Calculations on Pb4Se3S (space group Pm-3m) with DFT (PBE) yield a Debye temperature ΘD from the average sound velocity of 200.9 K.
With PET-OMAD-S+D3(BJ) (machine-learned potential), we obtain for AgRbCsSbCl₆ (space group F4̄3m, cubic) a Debye temperature ΘD from the average sound velocity of 188.8 K.
With DFT (r2SCAN), we obtain for GaAl3Sb4 (space group Pm) a Debye temperature ΘD from the average sound velocity of 287.3 K.
With SevenNet-0 (machine-learned potential), we obtain for In3PAsSb (space group Imm2) a Debye temperature ΘD from the average sound velocity of 181.1 K.
Calculations on ordered Ba₀.₅Sr₀.₅Si₂ (space group C222₁, orthorhombic) with DFT (PBE) yield a Debye temperature ΘD from the average sound velocity of 335.0 K.
Calculations on Sn₄CaSrBa₂O₁₂ (space group I4/mmm, tetragonal) with rigid-ion Morse (force field) yield a Debye temperature ΘD from the average sound velocity of 449.4 K.
Calculations on Pb₂Ba₃Ge₇ (space group C2/m, monoclinic) with PET-OMAD-S (machine-learned potential) yield a Debye temperature ΘD from the average sound velocity of 183.1 K.
With DFT (PBEsol), we obtain for Pt₃Mg₂O₈ (space group R3̄m, rhombohedral) a Debye temperature ΘD from the average sound velocity of 336.1 K.